formula, space group, case, theory, remark, result
K2BaThS4, "P2/m, monoclinic", -, r2SCAN, -, computed max. energy gap near E_F 2.723 eV; computed gap between the highest occupied and lowest unoccupied levels 2.723 eV
ZrNi2Si2, "I4/mmm, tetragonal", "Sb_Si center, 1 in 10", PBEsol, -, average DOS within approximately ±0.4 eV of the Fermi level 0.578 states/eV per atom
CdHgZn3Se5, "Imm2, orthorhombic", -, SevenNet-l3i5 (machine-learned potential), without LO-TO splitting, highest Γ-point phonon frequency 203 cm⁻¹
Al3InN4, Amm2, -, r2SCAN, -, computed bandgap 2.59 eV
tin sesquiselenide, "P-3m1, trigonal", "two-dimensional crystal, 2 layers", rVV10, -, WF 5.31 eV
GeSi3 (110), "I-42d, tetragonal", "7.8 Å film, hydrogen-capped", r2SCAN, -, conduction band minimum below the vacuum level 3.36 eV
TaAu5, "Amm2, orthorhombic", -, r2SCAN, -, θ_D^el 177.7 K
BiInSb2Te6, "P1, triclinic", "neutral V_Te center (site 3 of 6), 30-atom cell", rVV10, -, average DOS within approximately ±0.4 eV of the Fermi level 0.304 states/eV per atom
Ag2GaAl6, C2/m, "neutral N interstitial, 27-atom cell, from the pure elements", GAM, doubtful: it includes the strain energy of another functional's geometry, formation enthalpy 1.72 eV
SrCa5Mg4, "P4/mmm, tetragonal", -, r2SCAN, -, cell parameter a 3.987 angstrom; unit-cell edge length c 22.00 angstrom; theoretical density 1.830 g cm⁻³; mean nearest-neighbour distance 3.498 angstrom; smallest interatomic separation 3.439 angstrom
La3Pd8Cu, "Cm, monoclinic", "neutral V_Pd center (site 1 of 4), 36-atom cell, from the pure elements", r2SCAN, -, formation enthalpy 1.39 eV
Zn3Al2S5Se, "R3, rhombohedral", "neutral Al_Zn center, 33-atom cell, from the pure elements", r2SCAN, -, formation enthalpy 1.52 eV
Sc4Rh2Ga, R-3m, "(0001) surface, 14.5 Å film", PBEsol, -, average DOS within approximately ±0.2 eV of the Fermi level 0.649 states/eV per atom
La2GaAl5 (010), "Amm2, orthorhombic", 6.6 Å film, PBEsol, -, WF 3.50 eV
Cs3MnO3, "P1, triclinic", -, r2SCAN, -, cell parameter a 6.957 angstrom; lattice parameter b 7.364 angstrom; unit-cell edge length c 7.392 angstrom
Cs2GeF2Br4, "I4/mmm, tetragonal", -, DD-RSH-CAM, -, computed bandgap 5.48 eV